Simulation summary

## m-HfO2(-111) fluorinated to 18.3 F per nm², etch step *HfF4 + HF(g) → *HfF4-F + H (on 1 O) (HF splitting its H-F bond), initial bond lengths at one Hf site: Hf–O 1.96, 1.98, 2.22 Å, Hf–F 2.01, 2.05, 2.14, 2.34 Å, cell area 1.31 nm²
transition-state theory on ωB97M-V//r2SCAN+rVV10 results
remark: not checked against measurements; the surface is metastable, as it has a lower form
log10 of the rate per empty site in s⁻¹ for gas-phase reactant at 1 Torr crossing the barrier at 250 °C: -4.0
log10 of the rate per empty site in s⁻¹ for gas-phase reactant at 1 Torr crossing the barrier at 600 °C: -1.5
log10 of the kinetic constant in s⁻¹ for the adsorbed molecule passing over the barrier at 25 °C: -9.5
log10 of the kinetic constant in s⁻¹ for the adsorbed molecule passing over the barrier at 250 °C: 0.1
log10 of the kinetic constant in s⁻¹ for the adsorbed molecule passing over the barrier at 600 °C: 5.1

## isolated Al⁰–Rh⁰ atom pair, lowest-lying state found, measured from the free-atom dissociation limit
scalar-relativistic MP2 results
remark: not checked against measurements
two-body interaction energy at 1.1 Å separation: 56.82 eV
two-body interaction energy at 1.2 Å separation: 33.53 eV
two-body interaction energy at 1.3 Å separation: 19.13 eV
two-body interaction energy at 1.4 Å separation: 10.12 eV
two-body interaction energy at 1.5 Å separation: 4.403 eV
two-body interaction energy at 1.6 Å separation: 0.741 eV

## diamond cubic Si in Fd-3m, interstitial Ge, charge +2, atom: Si with 4 Si at 2.35 to 2.45 Å and 1 Ge at 2.50 Å, 2.5 Å from the defect
r2SCAN ΔSCF results
remark: such values missed their lab check; one k-point can split like atoms by about 0.3 eV; the frozen core may make Si's shifts 10 to 20% too large
change in silicon 2p binding energy from its perfect-crystal value: 1.04 eV
initial-state contribution to the Si 2p core-level shift relative to the perfect crystal: 1.17 eV
ΔEB(Si 2p) due to final-state effects (vs. the pristine host): -0.13 eV

## IGZO in P2/m, complex of Li replacing Zn and N replacing O, Ga and Zn ordered in rows, charge +1, spin 1/2, on the O site with 2 Ga and 2 Zn at a mean 2.03 Å, about C1 symmetry, nucleus: O with 2 Ga at 1.89 to 1.90 Å, 1 Li at 2.00 Å and 1 Zn at 2.21 Å, 3.35 Å from the atom with the most spin
DFT-HSE06 results
remark: this charge is never the stable one
¹⁷O isotropic hyperfine coupling constant: -6.27 MHz
A_dip(¹⁷O) (A∥ = A_iso + 2A_dip): -2.58 MHz
CQ(¹⁷O): 4.49 MHz
EFG asymmetry parameter η: 0.77
local spin population from Voronoi analysis: 0.014 electrons
spin-up minus spin-down s occupation in the atom's PAW sphere: 0.001 electrons

## boron nitride in F-43m, S replacing N, [defect] = 1×10²⁰ cm⁻³, q = +1, ignoring scattering from mobile carriers
PBEsol (partly with r2SCAN force constants) + T-matrix and Boltzmann transport results
remark: the same calculation in r2SCAN missed its lab check on dopants that give free carriers; the defect's scattering is probably a little low
mode-averaged phonon-defect scattering rate at 3 THz with only the interatomic force constants (IFCs) perturbed: 0.014 ns⁻¹
mode-averaged phonon-defect scattering rate at 4 THz with only the interatomic force constants (IFCs) perturbed: 0.048 ns⁻¹
mode-averaged phonon-defect scattering rate at 6 THz with only the interatomic force constants (IFCs) perturbed: 0.29 ns⁻¹
mode-averaged phonon-defect scattering rate at 8 THz with only the interatomic force constants (IFCs) perturbed: 1.1 ns⁻¹
mode-averaged phonon-defect scattering rate at 12 THz with only the interatomic force constants (IFCs) perturbed: 7.1 ns⁻¹
mode-averaged phonon-defect scattering rate at 16 THz with only the interatomic force constants (IFCs) perturbed: 36 ns⁻¹

## α-quartz SiO2 in P3221, F on O's site next to Mg on Si's site, charge -1, C1 symmetry, atom: the defect's F, with 1 Si and 1 Mg as neighbours
DFT-r2SCAN results
ωE (stiffest axis, all other atoms clamped): 674 1/cm
Einstein wavenumber along the intermediate principal axis (all other atoms fixed): 281 1/cm
lowest principal Einstein frequency of the atom with the rest of the lattice held fixed: 227 1/cm

## beta-silicon nitride in P63/m, complex of Mg replacing Si and a Si-on-N antisite defect, charge -2, C1 but nearly Cs symmetry, local vibrational mode: the highest of 4 found about its light atoms, mostly of atoms other than the defect's Mg
HSE06 at r2SCAN's lattice results
remark: further local modes may be missing
vibrational frequency in the harmonic approximation: 1218 1/cm

## intermediate in the gas-phase ligand-exchange reaction RhCl(CO)2 + AlH(CH3)2 → RhH(CO)2 + Al(CH3)2Cl, 2S+1 = 1, both reactant-side and product-side bonds present
ωB97X-D3(BJ) results
Rh–Cl separation for the bond that undergoes scission in the reaction: 2.39 Å
Rh-Cl Mayer bond order (bond broken by the reaction): 0.47
Al–H separation for the bond that undergoes scission in the reaction: 1.78 Å
Al-H Mayer bond order (bond broken by the reaction): 0.37
Rh–H separation for the bond created by the reaction: 1.68 Å
Mayer bond index of the Rh-H bond that the reaction creates: 0.52

## SiHF3 adsorbed on the Si-terminated C54 TiSi2(111) surface
rev-vdW-DF2 results
remark: a pose with a barely broken bond is lower; some starts fell apart, so it may be short-lived
ΔZPE of adsorption: 0.02 eV
q_ads (Bader): -0.05 e
Δφ on adsorption at 1.36 nm² per adsorbate: 0.23 eV
ω_max of the adsorbate (harmonic): 2278 1/cm

## bare Mo(110), Cl atom (bonded to 3 Mo of the surface) of the adsorbed product of the step SiCl4 → SiCl3* + Cl*, coverage 0.89 per nm²
r2SCAN ΔSCF on r2SCAN+rVV10 geometries results
remark: its lab check passed, but had no case like this; the product may have lower forms
chlorine 2p3/2 electron binding energy below the Fermi level after calibration against a single experimental peak: 199.39 eV

## single V atom on freestanding h-BN monolayer with a 21.8° tilt grain boundary of pentagon-heptagon (5-7) pairs containing B-B bonds, adsorbed from below
r2SCAN+rVV10 results
atoms-in-molecules (AIM) charge on V: 0.43 e
Hirshfeld moment on V: 4.08 μB
net magnetic moment (spin): 5 μB
minimum V–N distance: 2.29 Å
minimum V–B distance: 2.35 Å

## CNH2* -> CNH* + H* on γ-TiAl(110) with Al termination
r2SCAN+rVV10//rev-vdW-DF2 results
remark: not checked against measurements; the slab's lower magnetic state isn't used
ΔE_rxn (species adsorbed separately): -0.33 eV

## Ag monomer on bare ZrN(100), unreacted with the surface
DFT-PBEsol results
remark: the same calculation in r2SCAN+rVV10 missed its lab check
adatom binding energy Eb, free-atom reference (positive = bound): 1.94 eV

## ScAl in Pm-3m, Sc-rich by 0.2 at.%
r2SCAN + transition-state theory with r2SCAN vibrations results
remark: this method missed its lab check on diffusion in compounds; a lower path may exist
local Arrhenius slope −kB ∂ln D/∂(1/T) at 300 °C for net-transport, non-tracer D of whole formula units: 2.65 eV
log10 D of whole formula units (D in cm²/s, net transport, not tracer) at 100 °C: -35.9
log10 D of whole formula units (D in cm²/s, net transport, not tracer) at 300 °C: -23.4
log10 D of whole formula units (D in cm²/s, net transport, not tracer) at 400 °C: -20.0
Arrhenius prefactor of the formula-unit diffusivity for net mass transport, non-tracer: 0.7 cm²/s
activation volume for net-transport (non-tracer) diffusion of whole formula units: 1.16 atomic volumes

## gas-phase reaction Ru(tmm)(CO)2 + Si(OH)(NH2)3 → RuH(OSi(NH2)3)(tmm)(CO)2, second reactant: a molecular model of a silanol on nitride; surface modeled: silicon nitride; tmm: trimethylenemethane
PW6B95-D3(BJ)//ωB97X-D3(BJ) results
remark: not checked against measurements
TS enthalpy relative to isolated reactants (triplet surface, T = 298 K): 208.7 kJ mol⁻¹

## decomposition of surface-bound SiH3 to surface-bound SiH2 and hydrogen adatom on Ru(10-11)
rev-vdW-DF2 results
remark: this method missed its lab check
forward activation barrier from the adsorbed reactant: 0.05 eV

## LaPtIn in P-62m, r2SCAN structure
LAK results
a-axis ρ₀λ figure of merit in the constant-mean-free-path approximation: 24.7 ×10⁻¹⁶ Ω m²
product of bulk resistivity and electron mean free path for current along c, with constant mean free path: 12.9 ×10⁻¹⁶ Ω m²
resistivity-mean free path product ρλ in the constant-λ approximation (from the orientationally averaged conductivity): 18.9 ×10⁻¹⁶ Ω m²

## the gas-phase ion-pair formation e⁻ + HfCl(OH)3 → HfCl(OH)2⁺ + OH⁻ + e⁻
r2SCAN-D4//ωB97X-D3(BJ) results
remark: not checked against measurements
reaction threshold energy from thermochemistry at 0 K: 10.87 eV

## the gas-phase oxidative addition IrCl(CO)2 + Si2H6 → Ir(SiH3)2Cl(CO)2
ωB97X-D3(BJ) results
Ir partial charge in the first reactant (Hirshfeld scheme): 0.11 e
Si-Si bond length (reacting bond, second reactant): 2.33 Å
Mayer bond order of the reactive silicon–silicon bond in reactant 2: 0.95
Hirshfeld atomic charge of Si at the reaction center in reactant 2: 0.2 e

## RuO3(OH) adsorbate on RuAl(100), Al-terminated
optB88-vdW//rev-vdW-DF2 results
remark: the same calculation in rev-vdW-DF2 missed its lab check
formation energy relative to Ru(s), H2O(g) and H2(g): -2.50 eV

## wurtzite AlN in P63mc, Ge on Al's site next to interstitial H, in its lowest form at each charge
DD-r2SCAN results
remark: not checked against measurements
relaxation volume in charge state 0: 3.6 Å3
dE_f/dε for biaxial strain in the (001) plane, tension positive, q = 0: -4 meV/%
dE_f/dε for uniaxial stress ∥ [100] (ε > 0 in tension, q = 0, min. over orientations): -4 meV/%
strain derivative of the defect formation energy for uniaxial stress along [100] (tensile strain positive), charge state 0, maximum over defect orientations: 0 meV/%

## clean Si(001)-2×1, with its top two layers of Ge, neutral Ga atom on Si's site, 2.36 nm² cell
RPBE//r2SCAN+rVV10 results
remark: r2SCAN+rVV10 missed its lab check; includes a rearrangement of the surface
energy of the atom in the third layer under a dimer row relative to the ninth layer: -0.29 eV

## aqueous cleavage of the Si-O bond of Si(OSi(OH)3)2F-OSi(OH)3 (a cluster model of SiO2) by H3PO4, 3 added explicit waters, c(etchant) = 1 mol/L, along the associative path
ωB97M-V/SMD//B3LYP-D4 results
remark: this method missed its lab check
electronic energy of the entrance-channel complex relative to the separated-reactant asymptote: -74.0 kJ mol⁻¹
Eel(TS1, Si-O formation) − Eel(separated reactants): -34.9 kJ mol⁻¹
electronic energy of the intermediate (IM, adduct) relative to the separated-reactant asymptote: -39.9 kJ mol⁻¹
relative electronic energy of transition state 2 (Si-O scission and H transfer, separated reactants as zero): -6.5 kJ mol⁻¹
electronic energy of the post-reaction complex with respect to the separated reactants: -54.9 kJ mol⁻¹

## amorphous Al2O3 with 7.2 OH per nm², MoO2Cl2 adsorbed on a full inhibitor layer of pyrrole (bound by pyrrole + OH* → C4H4N* + H2O; 2.7 per nm²), 1.11 nm² cell
transition-state theory on rev-vdW-DF2//r2SCAN+rVV10 results
remark: not checked against measurements; one patch of a glass that a learned potential made; the slab has a lower form; with estimated vibrations
Ea(molecular desorption, 400 °C) in the Arrhenius rate law: 0.97 eV
log10 of the rate constant for non-dissociative desorption in s⁻¹ at 250 °C: 8.3
log10 of the rate constant for non-dissociative desorption in s⁻¹ at 400 °C: 10.4
log10 of the rate constant for non-dissociative desorption in s⁻¹ at 550 °C: 11.8